Computed values

At the DFT (PBE) level, zinc-blende SiGe (remark: doubtful: it includes the strain energy of another functional's geometry) shows a mixing energy relative to Si and Ge in the Fd-3m structure of 23.20 meV/atom.